formula  space group  functional  surface formation energy [J m-2]
Ti2VMo2(01-15) surface  #166  GGA-PBEsol  2.5
InVCl3(41-50) surface  #185  r²SCAN+rVV10  0.2